La2Cu2O5 [Pbam] by derived from displacements and Berry phases for the dielectric response (r2SCAN+U) -> lowest polar transverse optical phonon frequency ω_TO 94 cm⁻¹
CsTi2SbO6 [R3], gap: G0W0, wavelength: 193, period: 100, width: 30, height: 150 by r2SCAN with the gap of G0W0 from r2SCAN, with independent particles -> n_film(193 nm) 2.71, extinction coefficient k of the film at 193 nm 0.80
Ti2Nb6B [Cmcm], (131) facet by DFT (PBEsol) -> work function 4.39 eV
Ca2LuO2N [I4/mmm] by DFT (r2SCAN) -> average volume per atom 13.6 A^3/atom
Zn2SnP2Te [I-4m2], (001) facet by r2SCAN+rVV10 -> γ_surf 0.75 J m⁻²
NiBeSi [Pnma] by DFT (r2SCAN) -> bulk elastic modulus 181 GPa
BaSr6PbBe4Ti7O26 [Cm], gap: HSE06, wavelength: 589, thickness: 500 by r2SCAN with independent particles and HSE06's gap, at long wavelengths -> static refractive index in the independent-particle approximation 2.17, Δn(ω→0) in the IPA 0.035
NaCu2VO4 [I-42m] by r2SCAN+U -> average volume per atom 12.3 A^3/atom
Ac3RhO7 [Cmcm] by DFT (r2SCAN) -> density 8.67 g/cm^3, formation energy with respect to competing phases 28 meV/atom, E_coh per atom 6.02 eV/atom
Sc3S4 [Cmmm] by DFT (r2SCAN) -> minimum plasma energy over polarizations 3.36 eV, second-largest principal plasma energy ħω_p as a fraction of the largest 0.97, solar absorptance of a flat surface 66 %, localized surface plasmon resonance quality factor −ε_1/ε_2 at 1064 nm 2.45, reflectivity at 1064 nm 58 %, difference in %R between polarizations (λ = 1064 nm) 68 points
MgZn4O5 [Cmc2_1] by r2SCAN, without spin-orbit coupling, over all directions -> electron effective mass 0.26 mₑ
gallium vanadate [C2/m] by r2SCAN+U -> static dielectric constant ε_0 36.0
ScPt6In [Fm-3m] by DFT (r2SCAN) -> average volume per atom 16.0 A^3/atom
Cs2RbVTe3Se [Pmn2_1] by r2SCAN+rVV10 -> average volume per atom 40.5 A^3/atom
manganese dichloride [Fd-3m] by r2SCAN+U+rVV10 -> theoretical min. direct gap 4.50 eV
Mg2PdH4 [C2/c] by r2SCAN with the gap of HSE06, with independent particles -> extinction coefficient k of the film at 193 nm 1.55, n_film(193 nm) 1.54
LiC6 [P6/mmm] by DFT (r2SCAN) -> average volume per atom 8.4 A^3/atom
Sc8Hf3TaN12 [C2/m], (101) facet by DFT (r2SCAN) -> γ_surf 1.53 J m⁻²
Cu2SCl [P-3m1] by DFT (r2SCAN) -> minimum plasma energy over polarizations 0.37 eV, second-largest principal plasma energy ħω_p as a fraction of the largest 1, solar absorptance of a flat surface 59 %, light transmittance τ_v of a layer of thickness 200 nm under daylight illumination 13 %, localized surface plasmon resonance quality factor −ε_1/ε_2 at 555 nm 0.00, reflectivity at 555 nm 6 %
ScZrN2 [P4_2/mmc] by DFT (r2SCAN) -> average volume per atom 11.7 A^3/atom
MgBi2 [R3m], NM calculation by r2SCAN+rVV10 -> density 7.94 g/cm^3, E_coh per atom 2.39 eV/atom, D(E_F) 0.075 per eV per atom
ScCuAl4 [P4/mmm] by DFT (r2SCAN) -> electrical resistivity of a square nanowire 8 nm wide at 300 K (r2SCAN) 24.4 uOhm cm
C40 TaSi2 [P6222] by DFT (r2SCAN) -> rms group velocity of electrons at the Fermi energy 4.91 10⁵ m/s, ħω_p,a 3.34 eV, plasma frequency along the b axis 3.34 eV, unscreened plasma frequency along c 4.20 eV
Be3Ti4N6 [R3m] by linear response in PBEsol -> λ 0.48